A C atom (in C2H6N; bonded to 3 H and N; one of 2 alike) of reacted Ta(NMe2)5 (split into C8H24N4Ta (on O) and C2H6N (on Si)) on dried amorphous SiO2, with strained, exposed Si and 1.4 free OH per nm² (coverage 0.69 per nm²) was studied in HSE06 ΔSCF on r2SCAN+rVV10 geometries (remark: not checked against measurements; one small patch, and a learned potential made the glass; the surface is metastable, as it has a lower form; other products may be lower), where its core-level C 1s binding-energy shift (relative to C bonded to 3 H and N in gaseous Ta(NMe2)5) equals 1.03 eV.